First-principles data

Task: estimate the DFT-PBEsol result for Ca5VO6 [No. 12] (remark: not the ground state).
Answer: largest single-site spin moment (m_max) 2.244 Bohr magnetons

Task: estimate the HISS result for the (110) surface of Fr2Ni3S4 [Fmmm] (7.6 Å film).
Answer: largest single-site spin moment (m_max) 0.817 Bohr magnetons

Q: What does AM05 give for nickel germanate [No. 227]?
A: The largest single-site spin moment (m_max) is 1.529 Bohr magnetons.
When Ni2GeO4 (Fd-3m) is measured, the ordered moment is 2.2 μB (cubic, for Ni, 4.2 K).

Q: What does r2SCAN+rVV10 give for a (010) slab of σ-nickel diphosphate [No. 14] (9.8 Å thick layer) (remark: not the ground state)?
A: The largest single-site spin moment (m_max) is 1.727 Bohr magnetons.